Relaxed structures from a DFT study of interstitial O near the interface of monoclinic HfO2(001) on amorphous SiO2

They can include metastable forms and reference structures, such as a clean host or a free molecule. Learned potentials proposed many of the starting structures, and made any amorphous part.

A periodic cell (Hf100O357Si78, charge -2), relaxed in HSE06:
535
Lattice="11.5873 11.5557 0 -11.3424 11.5557 0 0 0 26.6217" pbc="T T T"
O 0.542 4.112 0.047
O 0.677 15.638 0.006
O -0.953 1.854 0.125
O 2.796 8.675 0.07
O -3.56 8.796 0.116
O 7.98 8.786 0.086
O -8.025 11.335 0.096
O 3.003 20.189 0.07
O 1.114 6.783 0.201
O 3.58 11.329 0.208
O -1.014 13.485 0.193
O 1.309 18.322 0.224
O 6.312 15.743 0.339
O -5.288 15.842 0.392
O -1.835 5.328 0.503
O -8.587 13.868 0.496
O -1.551 17.01 0.466
O 0.738 20.904 0.532
O 0.527 9.353 0.599
O 7.631 11.767 0.64
O 3.068 13.886 0.587
O -6.073 7.057 0.713
O 5.375 7.125 0.658
Hf -5.792 11.428 0.706
Hf 5.727 11.359 0.723
O -3.922 11.836 0.686
Hf -3.426 15.887 0.784
Hf 3.497 6.814 0.916
Hf 3.613 18.303 0.927
Hf -1.522 9.055 0.985
Hf 0.897 13.689 1.018
Hf -1.327 20.58 0.991
Hf 0.795 2.25 1.237
Hf -3.682 4.481 1.281
Hf 9.268 12.34 1.421
Hf 4.874 14.723 1.401
Hf -6.619 14.793 1.443
Hf -9.056 10.093 1.546
Hf -2.241 12.354 1.487
Hf 0.097 5.611 1.582
Hf 6.841 7.873 1.626
Hf 2.416 10.118 1.57
Hf 0.291 17.099 1.556
Hf -4.696 7.976 1.67
O 3.561 4.943 1.775
O -10.144 11.883 1.79
O 8.447 14.222 1.833
O 3.795 16.454 1.794
O -5.636 9.73 1.898
O 5.918 9.681 1.908
O 1.35 11.856 1.855
O -3.126 14.269 1.881
O -0.891 7.368 2.002
O -0.671 18.927 1.998
O -3.592 17.612 2.326
O 10.137 10.675 2.408
O -5.934 12.975 2.382
O 5.632 12.975 2.395
O 0.865 3.801 2.544
O -3.744 6.181 2.465
O -1.357 10.678 2.456
O 1.071 15.291 2.488
O 3.278 8.345 2.555
O -8.197 8.36 2.562
O 8.613 8.638 2.709
O -2.895 8.68 2.73
O -0.527 13.27 2.723
O -0.636 1.744 2.759
O 1.619 6.287 2.835
O 3.891 10.924 2.824
O -7.634 10.956 2.805
O 1.84 17.819 2.797
O -5.265 15.488 2.937
O 6.469 15.564 2.859
O -1.188 5.118 3.218
O -7.905 14.392 3.217
O -0.974 16.653 3.192
O 1.264 9.738 3.309
O -3.232 12.114 3.34
O 8.286 12.095 3.306
O 3.742 14.403 3.277
O 1.364 21.289 3.272
O 5.892 7.511 3.433
O -5.615 7.564 3.49
Hf -1.851 18.479 3.644
Hf 2.601 4.634 3.688
Hf -1.999 6.982 3.706
Hf -6.649 9.345 3.746
Hf 4.872 9.305 3.725
Hf -11.124 11.55 3.657
Hf 0.345 11.563 3.662
Hf 7.271 13.819 3.697
Hf -4.216 13.89 3.694
Hf 2.747 16.135 3.661
Hf -7.383 12.619 4.021
Hf 4.108 12.583 4.046
Hf 1.761 7.937 4.129
Hf -2.814 10.301 4.116
Hf 8.668 10.265 4.093
Hf -0.455 14.882 4.091
Hf -5.021 17.175 4.098
Hf 1.878 19.472 4.109
Hf -0.621 3.36 4.155
Hf -5.166 5.68 4.179
O -9.415 12.328 4.435
O 2.079 12.329 4.439
O -2.612 3.03 4.528
O 4.303 5.386 4.486
O -4.829 10.017 4.477
O 6.667 9.99 4.479
O -2.467 14.592 4.502
O 4.437 16.929 4.503
O -0.258 7.567 4.566
O -0.13 19.091 4.557
O 10.543 10.54 5.049
O 1.283 3.638 5.107
O -3.265 5.928 5.126
O 3.644 8.236 5.149
O -0.928 10.542 5.076
O 5.996 12.85 5.061
O -5.504 12.871 5.055
O 1.438 15.164 5.086
O -3.129 17.464 5.064
O -7.839 8.237 5.158
O -0.321 1.464 5.347
O -0.183 13.008 5.335
O 2.056 6.072 5.421
O -2.528 8.379 5.383
O -7.105 10.712 5.358
O 4.398 10.692 5.361
O -4.71 15.32 5.411
O 6.723 15.323 5.409
O 2.176 17.619 5.406
O -2.395 19.921 5.359
O 1.364 8.952 5.939
O 8.285 11.279 5.93
O -7.758 13.621 5.904
O 3.73 13.573 5.932
O -0.825 15.935 5.922
O 1.476 20.517 5.913
O -0.977 4.396 5.96
O 5.961 6.583 6.011
O -3.194 11.286 5.956
O -5.518 6.594 6.061
Hf 1.589 1.739 6.279
Hf -2.988 4.054 6.348
Hf 3.944 6.35 6.349
Hf -0.618 8.623 6.336
Hf 6.287 10.949 6.297
Hf -5.198 10.964 6.291
Hf 1.722 13.285 6.278
Hf -2.828 15.602 6.318
Hf -0.499 20.162 6.32
Hf 4.039 17.905 6.363
Hf -8.372 9.647 6.733
Hf 3.114 9.645 6.733
Hf -1.437 11.966 6.708
Hf 10.023 11.965 6.704
Hf -6.023 14.302 6.712
Hf 5.442 14.298 6.724
Hf -3.654 18.883 6.746
Hf 0.77 5.067 6.782
Hf -3.776 7.346 6.792
Hf 0.893 16.609 6.76
O -9.333 11.444 7.049
O 2.138 11.432 7.049
O -4.758 9.121 7.114
O 6.719 9.108 7.106
O -2.361 13.787 7.139
O 9.092 13.788 7.142
O 4.487 16.082 7.149
O 4.376 4.534 7.15
O -0.159 6.854 7.241
O -0.027 18.401 7.229
O -0.468 21.828 7.642
O 1.645 3.359 7.718
O -0.585 10.274 7.659
O -5.136 12.605 7.67
O 6.335 12.599 7.674
O 1.776 14.911 7.711
O -2.768 17.212 7.743
O -2.899 5.656 7.783
O -7.471 7.96 7.767
O 4.005 7.953 7.761
O -6.686 10.521 7.937
O 4.792 10.512 7.939
O 0.101 1.29 7.955
O 2.447 5.914 8.041
O -2.116 8.193 8.04
O 0.232 12.84 7.95
O -4.313 15.174 7.999
O 7.148 15.178 8.008
O 2.572 17.472 8.035
O -1.986 19.742 8.024
O 2.018 9.297 8.513
O -2.51 11.636 8.53
O 8.951 11.634 8.524
O -7.07 13.982 8.538
O 2.122 20.853 8.505
O -0.319 4.706 8.624
O 4.41 13.986 8.556
O -0.199 16.251 8.604
O -4.803 7.034 8.692
O 6.659 7.018 8.662
Hf -5.8 8.807 8.935
Hf 5.675 8.794 8.928
Hf -10.378 11.111 8.866
Hf 1.093 11.104 8.869
Hf -3.43 13.424 8.896
Hf 8.039 13.424 8.903
Hf 3.322 4.206 8.962
Hf 3.445 15.761 8.963
Hf -1.11 18.062 9.042
Hf -1.233 6.514 9.063
Hf 9.38 9.822 9.342
Hf 4.832 12.145 9.284
Hf -6.64 12.151 9.283
Hf 0.158 2.893 9.37
Hf -4.362 5.205 9.436
Hf 2.494 7.549 9.439
Hf -2.088 9.831 9.358
Hf 0.282 14.446 9.362
Hf -4.243 16.752 9.41
Hf 2.612 19.107 9.437
O -4.076 9.536 9.739
O 7.395 9.526 9.73
O -8.637 11.805 9.674
O 2.834 11.808 9.67
O -1.826 2.44 9.885
O 0.528 7.106 9.921
O -1.702 13.987 9.877
O -6.246 16.444 9.863
O 5.219 16.454 9.862
O 0.648 18.657 9.912
O -0.21 10.128 10.209
O -0.09 21.683 10.198
O 2.017 3.178 10.308
O -4.757 12.395 10.26
O 6.714 12.394 10.261
O 2.141 14.73 10.305
O -2.505 5.386 10.419
O -7.046 7.736 10.391
O 4.425 7.731 10.389
O -2.386 16.928 10.382
O 0.465 0.99 10.546
O -6.327 10.227 10.518
O 5.145 10.222 10.513
O 0.59 12.543 10.547
O -4.006 14.843 10.53
O 7.463 14.849 10.538
O 2.833 5.598 10.632
O 2.952 17.152 10.627
O -1.772 7.915 10.737
O -1.652 19.464 10.725
O 2.113 8.836 11.104
O 8.97 10.947 11.134
O -2.497 10.95 11.147
O -7.026 13.179 11.069
O 4.445 13.169 11.074
O 2.229 20.396 11.1
O -0.09 15.433 11.245
O -0.211 3.878 11.258
O -4.751 6.125 11.531
Hf -9.023 12.768 11.521
Hf 2.446 12.763 11.519
O -4.626 17.68 11.518
Hf -2.243 3.637 11.594
Hf 4.714 5.926 11.613
Hf -4.404 10.457 11.606
Hf 7.065 10.454 11.596
Hf -2.127 15.186 11.573
Hf 4.832 17.485 11.614
Hf 0.118 8.258 11.7
Hf 0.236 19.808 11.693
Hf -0.711 11.535 11.828
Hf 10.752 11.53 11.819
Hf -5.215 13.757 11.788
Hf 6.256 13.754 11.789
Hf -7.623 9.472 11.893
Hf 3.85 9.468 11.89
Hf 1.555 4.596 12.022
Hf 1.678 16.145 12.016
Hf -3.05 7.033 12.389
O -3.934 8.761 12.389
O 7.53 8.759 12.381
O -8.442 11.148 12.356
O 3.023 11.141 12.351
Hf -2.929 18.587 12.369
O -6.333 15.416 12.485
O 5.133 15.413 12.479
O 1.462 6.879 12.569
O 1.583 18.431 12.559
O -0.44 9.843 12.712
O -0.32 21.394 12.704
O 2.538 2.897 12.846
O -1.709 13.206 12.805
O 9.76 13.204 12.794
O 2.665 14.447 12.843
O -4.144 12.235 12.884
O 7.328 12.227 12.879
O -7.467 7.721 13
O 4.001 7.723 13.005
O -3.73 14.635 13.034
O 7.737 14.628 13.043
O -2.097 4.932 13.124
O -6.012 10.514 13.094
O 5.461 10.51 13.084
O -10.659 12.21 13.148
O -1.987 16.5 13.08
O -0.978 7.074 13.175
O 0.813 12.212 13.15
O -0.855 18.629 13.168
O 3.291 5.4 13.262
O 3.411 16.952 13.258
Si -7.349 14.674 13.536
Si 4.123 14.665 13.529
Si 2.715 6.888 13.583
O -6.577 13.164 13.604
O 4.903 13.159 13.601
Si -3.101 13.271 13.643
Si 8.373 13.26 13.637
O 0.601 16.337 13.644
Si 2.834 18.44 13.575
O 0.488 4.784 13.657
Si -0.856 5.594 13.948
Si -0.749 17.14 13.924
Si -6.325 11.618 14.234
Si 5.156 11.611 14.227
O 1.599 9.819 14.27
O 1.721 21.377 14.262
O -3.392 6.923 14.377
O -3.263 18.479 14.358
Si -10.653 11.275 14.453
Si 0.821 11.278 14.457
O -0.685 11.02 15.05
O 10.772 11.011 15.049
O -7.445 15.104 15.046
O 4.036 15.093 15.039
O 2.293 7.403 15.064
O -7.551 11.06 15.085
O 3.923 11.056 15.069
O 2.416 18.956 15.055
O 8.328 13.236 15.261
O -3.166 13.264 15.268
O -5.229 11.836 15.391
O 6.254 11.816 15.383
Si 1.612 8.799 15.539
O -0.917 16.945 15.528
Si 1.726 20.348 15.523
O -0.974 5.451 15.564
O -2.499 9.098 15.565
O 8.948 9.104 15.573
O -9.852 11.954 15.712
O 1.628 11.955 15.713
Si -3.238 7.653 15.784
Si -3.12 19.203 15.767
O 0.178 20.191 15.935
O 0.069 8.658 15.974
Si -1.117 9.78 16.008
Si -0.997 21.32 16.001
Si 7.02 12.949 16.222
Si -4.476 12.976 16.23
Si -8.588 11.121 16.301
Si 2.898 11.126 16.295
O 6.764 7.821 16.418
O -4.688 7.853 16.446
O -5.364 14.333 16.447
O 6.135 14.306 16.431
Si -6.768 15.163 16.493
Si 4.744 15.154 16.472
O -9.029 9.591 16.673
O 2.46 9.598 16.677
O 4.697 5.181 16.819
O 4.909 16.729 16.768
O -2.443 6.88 16.996
O -2.314 18.434 16.975
Si -1.184 5.881 17.106
Si -1.077 17.405 17.063
O 10.255 10.316 17.5
O -1.255 10.362 17.489
O -7.851 14.518 17.488
O 3.662 14.535 17.484
O -6.894 7.723 17.65
O -7.973 11.872 17.578
O 3.537 11.885 17.555
O 0.269 18.143 17.573
O 0.12 6.645 17.692
O 4.579 7.735 17.678
O 7.353 12.335 17.677
O -4.16 12.364 17.69
Si -5.383 8.324 17.807
Si 6.1 8.31 17.788
O 6.364 9.892 17.847
O -5.129 9.908 17.882
Si 4.317 17.718 17.911
Si 4.17 6.191 17.977
O 2.736 17.565 18.082
O -1.419 4.676 18.209
O 2.594 6.107 18.22
O -1.302 16.232 18.2
Si -8.29 13.253 18.368
Si 3.221 13.262 18.354
O 1.483 1.738 18.705
Si -4.437 11.113 18.709
Si 7.06 11.081 18.689
O 1.65 13.292 18.68
Si 1.331 17.944 18.762
Si 1.168 6.415 18.895
Si -1.404 10.633 19.058
Si 10.083 10.582 19.066
O -4.858 7.707 19.225
O 6.668 7.694 19.189
O 4.962 5.692 19.29
O 5.063 17.225 19.252
O 8.488 10.689 19.36
O -2.996 10.755 19.37
O 10.871 11.93 19.444
O -0.576 11.962 19.425
O 1.483 19.29 19.622
Si -0.762 4.376 19.693
O -7.373 13.309 19.676
O 4.148 13.312 19.656
Si -0.613 15.947 19.673
O 0.788 16.759 19.713
O 0.661 5.145 19.752
O 5.968 11.387 19.829
Si 0.539 13.046 19.837
Si 0.375 1.478 19.86
O 1.242 7.69 19.868
O -0.736 9.422 19.891
O -5.527 11.411 19.857
O -0.57 20.941 19.915
O -0.481 2.828 20.011
O -0.294 14.408 19.98
Si -5.37 6.428 20.076
Si 6.154 6.44 20.072
O -4.123 5.449 20.31
O -3.959 16.993 20.304
O -9.628 10.149 20.445
O 1.807 10.141 20.494
Si 0.878 20.488 20.495
Si 0.656 8.993 20.602
Si 4.986 12.362 20.649
Si -6.519 12.378 20.675
O -1.696 4.895 20.906
O -1.543 16.423 20.905
O -10.158 12.57 21.203
O 1.351 12.588 21.176
Si -3.162 5.035 21.542
O -6.06 6.78 21.506
O 5.517 6.841 21.513
O -7.655 11.582 21.545
O 3.847 11.568 21.503
O -5.496 13.312 21.481
O 6.023 13.269 21.469
Si -3.007 16.568 21.539
Si -9.254 11.258 21.582
Si 2.245 11.278 21.586
O 5.349 15.705 21.995
O -6.084 15.781 22.007
O 0.705 20.053 22.045
O -3.575 15.153 22.147
O 7.887 15.164 22.143
O 0.341 8.76 22.172
Si 6.401 14.534 22.378
Si -5.079 14.568 22.387
Si 5.081 5.722 22.604
Si 5.124 17.197 22.593
O -3.025 17.765 22.649
O -3.212 6.228 22.655
O -9.718 10.623 23.012
O 1.846 10.694 23.046
O 3.579 5.858 23.111
O 3.631 17.29 23.134
Si 0.889 20.913 23.405
Si 0.682 9.636 23.501
O -5.468 5.784 23.854
O -5.296 14.01 23.891
O 6.25 13.96 23.887
O -5.274 17.401 23.88
O -0.544 21.423 23.91
Si -4.105 6.608 23.977
O -0.583 10.477 24.016
Si -3.888 18.199 23.969
O 7.132 8.2 24.206
O 1.699 4.652 24.306
O -4.467 8.145 24.262
O 10.239 12.282 24.349
O 1.842 15.921 24.292
O -0.254 3.005 24.433
Si 3.201 5.165 24.537
O -3.131 10.249 24.495
O 8.309 10.409 24.506
O -0.471 14.639 24.476
O 1.137 8.598 24.65
O -2.058 12.604 24.565
O -7.799 12.988 24.604
Si 3.303 16.554 24.557
O 1.47 20 24.594
O 3.771 12.885 24.662
O -0.43 17.204 24.715
O -0.732 5.537 24.755
Si 9.829 10.778 24.811
Si -1.802 11.048 24.9
Si 5.022 13.904 24.927
Si -6.528 13.995 24.917
O 4.342 15.36 24.89
O -7.196 15.453 24.885
Si 0.428 15.86 25.019
Si 0.334 4.376 25.062
Si -0.376 1.629 25.221
O -3.296 6.057 25.261
Si -4.216 9.377 25.303
Si 7.305 9.404 25.297
Si -1.642 13.947 25.346
O -3.053 17.708 25.265
O -10.218 12.627 25.648
O 3.368 6.202 25.697
O -5.506 10.224 25.726
O 5.981 10.179 25.732
O -2.843 14.914 25.741
O 3.459 17.585 25.735
Si -1.494 17.892 25.711
Si -1.771 6.254 25.76
O 1.379 12.666 25.922
O -1.067 19.41 25.938
O -1.323 7.765 25.999
Si -8.589 12.658 25.982
Si 2.963 12.644 26.065
Si 1.27 8.287 26.223
Si 1.483 19.796 26.195
O 10.014 10.772 26.422
O -6.122 13.43 26.394
O 5.482 13.374 26.401
O -1.58 10.855 26.503
